TiCrRhGa [F-43m] | DFT-r2SCAN | average partial charge on titanium by Bader partitioning 1.29 e | average partial charge on chromium by Bader partitioning 0.34 e | average partial charge on rhodium by Bader partitioning -1.44 e | average partial charge on gallium by Bader partitioning -0.19 e
C9H7ClN2 [P-1] | DFT-HSE06 | calculated minimum direct energy gap 3.74 eV | calculated E_gap with SO coupling 3.70 eV
SnCO3 [Pnma] | DFT-r2SCAN | electron band mass 1.30 m_e
Na2Pd6P [Fm-3m] | DFT-r2SCAN | average partial charge on sodium by Bader partitioning 0.80 e | average partial charge on palladium by Bader partitioning -0.31 e | average partial charge on phosphorus by Bader partitioning 0.24 e
In8As7P [F-43m] | r²SCAN+rVV10 | shear modulus 29.2 GPa | Young's modulus 75.6 GPa | lateral contraction ratio ν 0.29 | mass per unit volume 5.51 g/cc | K 61.4 GPa | Ranganathan–Ostoja-Starzewski anisotropy index 0.69
LaAg2Zn3 [Cmcm] | DFT-r2SCAN | ρλ along the worst axis 17.0 ×10⁻¹⁶ Ω m²
VNiPt [Imm2] | DFT-r2SCAN | bulk modulus B 254 GPa
cesium tetragermanate (Cs2Ge4O9) [P63/m] | DFT-r2SCAN | E_form -1.89 eV/atom